Calculated properties

Calculations on an O atom (in C5H5MgO3; bonded to C and O; one of 2 alike) of the adsorbed product of the step O-Mg(C5H5)* + O3 → O-Mg(C5H5O3)* (earlier: MgCp2 binds at O-H and loses Cp as CpH) on hydroxylated (111)-oriented MgO slab with 13.1 bridged OH groups per nm² (adsorbed at a surface density of 1.09 × 10¹⁴ per cm²) with r²SCAN+rVV10 (remark: the product may have lower forms) yield an O–C bond length of 1.44 Å, an O-O bond distance of 1.45 Å and a Δz above the uppermost heavy atom of the adsorbate-free surface of 4.3 Å. Calculations on an O atom (in C4H10AlO; bonded to C and Al, and to Hf of the surface) of the adsorbed product of the step O-H* + AlMe2(OiPr) → O-AlMe(OiPr)* + CH4 on amorphous HfO$_2$ bearing 6.7 OH groups per square nanometer (adsorbed at a surface density of 0.84 × 10¹⁴ per cm²) with r²SCAN+rVV10 (remark: one small patch, and a learned potential made the glass; the product may have lower forms) yield an O–C bond length of 1.44 Å, an O–Al bond length of 1.82 Å, a bond length between adsorbate O and surface Hf of 2.19 Å and a Δz above the uppermost heavy atom of the adsorbate-free surface of -0.9 Å. With r²SCAN+rVV10, we obtain for an O atom (in C3H9OSi; bonded to C and Si; accepting an H bond from O) of the adsorbed product of the step O-H* + SiHMe(OEt)2 → O-SiHMe(OEt)* + EtOH on amorphous SiO$_2$ bearing 4.1 OH groups per square nanometer (adsorbed at a surface density of 0.69 × 10¹⁴ per cm²) (remark: one small patch, and a learned potential made the glass; the surface is metastable, as it has a lower form; the product may have lower forms) an O–C bond length of 1.45 Å, an O–Si bond length of 1.66 Å, an acceptor···H separation in the H bond accepted from O–H of 1.70 Å and a Δz above the uppermost heavy atom of the adsorbate-free surface of 0.1 Å. With r²SCAN+rVV10, we obtain for an O atom (bonded to C; accepting an H bond from O; one of 5 alike) of intact adsorbed dicobalt hexacarbonyl tert-butylacetylene on hydroxylated monoclinic ZrO2(-111), with 4.5 bridging OH per nm² (coverage 0.75 per nm²) (remark: at best metastable, as a reacted form is lower) an O–C bond length of 1.15 Å, an acceptor···H separation in the H bond accepted from O–H of 2.17 Å and a Δz above the uppermost heavy atom of the adsorbate-free surface of 1.6 Å.